Calculated properties

compound & symmetry & case & theory & remark & result \\
\hline
hydroxylated monoclinic HfO$_2$($\bar{1}$11) with 2.3×10¹⁴ cm⁻² terminal and 2.3×10¹⁴ cm⁻² bridging OH groups & - & reaction O-HfBr3* + H2O → O-HfBr2(OH)* + HBr (co-reactant's ligand exchange; following O-H* + HfBr4 → O-HfBr3* + HBr; the grafted Hf is bonded to two O and one OH of the surface), surface cell area 1.31 nm² & RPBE//r2SCAN+rVV10 & r2SCAN+rVV10 missed its lab check on barriers; a higher saddle may lie on the way; a lower path may exist; other bonds change too; the barrier may be largely the molecule's release from another site & activation barrier (from the adsorbed state) 1.58 eV; transition-state energy (relative to the separated reactants) 0.60 eV; reverse barrier (from an intermediate) 0.81 eV; overall barrier (largest rise from any state to a later one, desorption included) 1.58 eV \\
Si vacancy near the interface of pseudomorphic Si$_{0.5}$Ge$_{0.5}$ on Si(001) & - & Δz = 2.0 Å into Si from interface 1, site with coordination 4 (all Si) & TASK & one site in one model; one charge is only metastable; a nearby site is lower; a lower state of another sort isn't counted; the same calculation in HSE06 missed its lab check & transition level above valence band of Si0.5Ge0.5 (+2/+1) -0.52 eV; transition level above valence band of Si0.5Ge0.5 (+1/0) -0.44 eV \\
fluorinated β-Ga$_2$O$_3$ (010) surface with an F coverage of 11.6 nm⁻² & - & ligand transfer F* + AlCl(CH3)2 → CH3* + AlFCl(CH3), which hands CH3 to a top Ga atom (originally bonded to 3 F and 2 O; already with 1 CH3 in place of as many F), surface unit cell of 1.37 nm² & rev-vdW-DF2//r2SCAN+rVV10 & not checked against measurements; the surface is metastable, as it has a lower form & adsorption energy before reaction (negative if bound) -1.69 eV; reaction energy (from the separated reactants to the adsorbed products, before desorption) -0.57 eV \\
wurtzite GaN with 4.17% Zn on the cation sublattice and 4.17% O on the anion sublattice & - & zero pressure, one Ga$_{46}$Zn$_2$N$_{46}$O$_2$ SQS & r2SCAN+rVV10 & - & mean Bader charge of Ga 1.67 e; mean Bader charge of Zn 1.13 e; mean Bader charge of N -1.66 e; mean Bader charge of O -1.34 e \\
pair of neutral Be and W atoms in vacuum & - & for the lowest-energy unrestricted determinant found & scalar-relativistic r2SCAN & spin-contaminated, so the true ground state's may differ & net number of unpaired spins (0.25 Å apart) 0.00; net number of unpaired spins (0.3 Å apart) 0.00; net number of unpaired spins (0.35 Å apart) 0.00 \\
amorphous In-Ga-Zn-O (In:Ga:Zn = 4:2:3) & - & O atom (of a hydroxyl; neighbours Zn at 2.02 Å (which has 4 O), Zn at 2.05 Å (4 O), In at 2.30 Å (6 O); H at 0.993 Å; 0.99 Å from the defect) at interstitial H (charge +1; as a hydroxyl; nearest metals Zn at 2.3 Å, Zn at 2.4 Å, In at 2.7 Å, In at 2.8 Å and Ga at 2.9 Å) & HSE06 on r2SCAN geometries & such values missed their lab check; a learned potential made the glass; the structure isn't a minimum in HSE06; includes a lasting rearrangement of the glass & quadrupole coupling C_Q of ¹⁷O -3.87 MHz; field-gradient asymmetry η 0.56 \\
amorphous In-Ga-Zn-O (In:Ga:Zn = 1:3:6) & - & O atom (bonded to 1 In and 3 Zn at 1.94 to 2.09 Å), defect-free, melt-quenched sample 3 & r2SCAN with semicore states & such values missed their lab check; a learned potential made the glass & quadrupole coupling C_Q of ¹⁷O 2.20 MHz \\
indium arsenide (InAs) & - & substitutional Sb impurity at the As site, charge state q = 0 & PBEsol (partly with r2SCAN force constants) + T-matrix and Boltzmann transport & the same calculation in r2SCAN missed its lab check; the host's gap nearly or wholly closes in this functional & threshold defect concentration (lowering the lattice thermal conductivity at 300 K by 10%) 3.9e+19 cm⁻³; threshold defect concentration (lowering the lattice thermal conductivity at 300 K by 50%) 9.9e+20 cm⁻³ \\
amorphous Si3N4 with 4.3 NH2 and 4.3 NH per nm² & - & reaction N-H* + Hf(MeCp)2Me(OMe) → N-Hf(MeCp)2(OMe)* + CH4 (Hf(MeCp)2Me(OMe) = methoxo(methyl)bis(methylcyclopentadienyl)hafnium), 1.16 nm² cell & optB88-vdW//r2SCAN+rVV10 & not checked against measurements; its edge-sharing tetrahedra may be unusually reactive; one patch of a glass that a learned potential made; the slab has a lower form & reaction energy (from the separated reactants to the adsorbed products) -2.37 eV; reaction energy (from the separated reactants to the separated products) -2.14 eV; desorption energy of the gaseous product 0.22 eV \\
reaction Ru(tmm)(CO)3* + O* → Ru(tmm)(CO)2* + CO2* on Ru(0001) precovered with 10.1 O per nm² & - & 1.59 nm² cell, tmm: trimethylenemethane & r2SCAN+rVV10//rev-vdW-DF2 & the same calculation in rev-vdW-DF2 missed its lab check on clean surfaces' barriers; the barrier may be far too high, as the path may not begin at the reactant's lowest pose; the barrier may be too low, as DFT didn't follow the whole path; DFT didn't follow the whole path & activation barrier from the separately adsorbed reactants 1.88 eV \\
amorphous InGaZnO4 (cooled at 270 K/ps) & - & O atom (neighbours Ga at 1.82 Å (which has 3 O), Zn at 1.95 Å (4 O), In at 2.18 Å (6 O); 2.9 Å from the defect) at interstitial H (charge -1; as H on metal; nearest metals Ga at 1.6 Å, Ga at 2.3 Å, In at 2.5 Å, Ga at 3.0 Å and Ga at 3.2 Å) & HSE06 ΔSCF on r2SCAN geometries & not checked against measurements; a learned potential made the glass; usually not the lowest form at this charge; without the cell's charged background, about 0.2 eV higher per unit of positive charge & core-level O 1s binding-energy shift (relative to its element's mean in the defect-free film) -0.22 eV \\
fluorinated anatase TiO$_2$(101), with 10.3 F per nm² & - & reaction Ti* + 4 F* + CH4(g) → Ti vacancy + TiF3(CH3)(g) + HF(g) at a top Ti atom (originally bonded to 4 O and 2 F), surface unit cell of 1.16 nm² & ωB97M-V//r2SCAN+rVV10 & r2SCAN+rVV10 missed its lab check on which materials etch & overall reaction energy per atom removed 5.53 eV \\
clean Ge-terminated Si(001)-(2×1) & - & reaction C (second layer) + Ge (top layer) → C (top layer) + Ge (second layer) (direct exchange between the top two layers; the two bonded atoms swap places directly, with no adatom or vacancy to help), surface cell area 2.36 nm² & HSE06-D3(BJ)//r2SCAN+rVV10 & not checked against measurements & reaction energy 0.13 eV \\
second transition state (TS2) on the pathway in which HF$_2$⁻ attacks GaF$_2$(H$_2$O)-OGa(OH)$_2$(H$_2$O) (a cluster representing Ga$_2$O$_3$) in water and breaks its Ga–O bond & - & 3 further explicit waters, etchant at 1 mol/L, a path on which the metal first binds the new group; at this point: Ga-F forms & B3LYP-D4/C-PCM & - & Ga-O distance (bond to the leaving group) 1.939 Å; magnitude of the imaginary frequency 45 cm-1; Ga-F distance (forming bond) 3.348 Å; angle between the forming bond and the bond to the leaving group 71 degrees \\
GaP & F-43m & interstitial H at the coherent twin boundary on (111), a rotation twin, charge +1, relative to its lowest site in the bulk on the polar fault's lower-energy side & r2SCAN (VASP) & not checked against measurements; uncertain by about 0.005 eV from the potential step across the fault & site energy (0.1 Å from the fault's middle towards the cation face, beside 1 P) -0.044 eV; site energy (1.5 Å from the fault's middle towards the cation face, beside 1 P) 0.001 eV; site energy (1.6 Å from the fault's middle towards the anion face, beside 1 P) -0.005 eV; site energy (2.6 Å from the fault's middle towards the anion face, beside 1 P) 0.441 eV; site energy (3.0 Å from the fault's middle towards the anion face, beside 1 P) 0.012 eV; site energy (3.3 Å from the fault's middle towards the cation face, beside 1 P) -0.014 eV \\
Lu-doped InGaZnO$_4$ (R3m, 25% of Zn sites substituted, 3.1×10²¹ cm⁻³) & - & layered Ga/Zn ordering, periodically repeated neutral impurities, r2SCAN lattice of the pure host crystal, spin-orbit coupling not included & LAK on r2SCAN geometries & not checked against measurements & band velocity relative to the undoped band's (corrected for the array's band folding, at the Fermi surface) 1; spectral weight kept by the unfolded band (at the Fermi surface) 97 %; share of the band on Lu (at the Fermi surface) 2.2 %; share of the band on the replaced atom before doping (at the Fermi surface) 2.0 % \\
atomic N adsorbed on Ni/Si-terminated NiSi(111) & - & - & rev-vdW-DF2 & - & net Bader charge on the adsorbate -2.14 e; work function change on adsorption (one adsorbate per 1.16 nm²) 0.07 eV; highest harmonic wavenumber of the adsorbate 585 cm-1 \\
methylated amorphous SiO2 (a model of SiOCH), with 2.8 Si-CH3 and 1.4 OH per nm², carrying the product of C-H* + RuO4 → C-(RuO4·H)* & - & reaction RuO2(OH)(μ-O)* + H2 → RuHO(OH)2(μ-O)*, 1.45 nm² slab cell, gas phase at 10 Pa & transition-state theory on optB88-vdW//r2SCAN+rVV10 & not checked against measurements; one patch of a glass that a learned potential made; the slab may have a lower form & Arrhenius activation energy of the reaction from the adsorbed state (250 °C) 1.18 eV; log10 of the rate constant of the reaction from the adsorbed state in s⁻¹ (250 °C) -0.8; log10 of the reverse rate constant in s⁻¹ (250 °C) -2.7; log10 of the forward rate per site in s⁻¹, ignoring the reverse reaction (250 °C) -8.8 \\
unsupported (010) nanosheet comprising 6 cationic layers of orthorhombic Pbcn-Hf$_{0.5}$Zr$_{0.5}$O$_2$ & - & cations ordered in alternating Hf and Zr planes, 1 H$_2$O added to each face of the 26 Å² surface cell, Miller indices for a 4.9 × 5.7 × 5.2 Å cell & HSE06 on r2SCAN+rVV10 geometries & this method missed its lab check; it may have no barrier to the lower form; sensitive to the arrangement of H; only metastable; the k-mesh can miss a band edge & ionisation energy (from the bulk band edge, face with the higher vacuum level) 8.66 eV; ionisation energy (from the bulk band edge, face with the lower vacuum level) 8.30 eV \\
(111)-oriented CoSi$_2$ with a bare surface ending in the atomic planes Si, Co, Si & - & surface Si atom (bonded to 3 Co and 3 Si, and to O of the adsorbate; 0.1 Å below the adsorbate-free surface's top heavy atom) beside intact adsorbed EtOH, surface coverage 0.91 nm⁻² & RPBE ΔSCF on r2SCAN+rVV10 geometries & its lab check passed, but had no case like this & core-level Si 2p3/2 binding energy (from the Fermi level, calibrated to one measured line) 99.73 eV; core-level Si 2p3/2 binding-energy shift (relative to the substrate's own line) 0.23 eV \\
an O vacancy near the interface of monoclinic HfO2(001) on amorphous SiO2 & - & 1.5 Å into the monoclinic HfO2 from interface 1, total charge 0, reaction: the O vacancy + H2 → 2 H on its cations & r2SCAN + harmonic transition-state theory & one path at one site in one model; the H2 is bound to the site; a doubtful saddle; no saddle lies above both ends; only H's modes are counted; no tunnelling; not checked against measurements & kinetic isotope effect on the reverse rate, hydrogen over deuterium (at 125 °C) 0.5; kinetic isotope effect on the reverse rate, hydrogen over deuterium (at 400 °C) 0.7 \\
coherent rutile TiO$_2$/SnO$_2$ multilayer with periodic (110) stacking & - & 2 cation layers alternating with 2, no applied stress, P$\bar{1}$ space group & PBEsol & not checked against measurements & computed band gap 1.82 eV \\
dissociative electron attachment to gas-phase AlI yielding I⁻ and Al & - & - & ωB97M-V//ωB97X-D3(BJ) & not checked against measurements & thermochemical threshold energy at 0 K 0.77 eV \\
amorphous In-Ga-Zn-O (In:Ga:Zn = 3:1:2) & - & O atom (bonded to 3 In and 1 Zn; 3.07 Å from the defect) (the 3rd highest in shift of 3 such) at interstitial H (charge -1; as a hydroxyl; nearest metals Zn at 2.3 Å, Zn at 2.5 Å, In at 2.6 Å, In at 2.6 Å and In at 2.9 Å) & r2SCAN & not checked against measurements; a learned potential made the glass; it may ionize in a larger cell; metals trap two of the electrons, and in HSE06 such forms are almost never as stable as charge +1; without the cell's charged background, about 0.2 eV higher per unit of positive charge; with the core hole its sign may differ & initial-state O 1s binding-energy shift (relative to its element's mean in the defect-free film) -0.04 eV; initial-state O 1s binding-energy shift (relative to the same atom without the defect) 0.19 eV \\